Compound; Space group; Theory; Remark; Mixing energy relative to Nb2Mn3Al and Nb2Fe3Al in the P63/mmc structure [meV per atom]
Nb2MnFe2Al; Cmcm; DFT-HSE06; doubtful; 40.01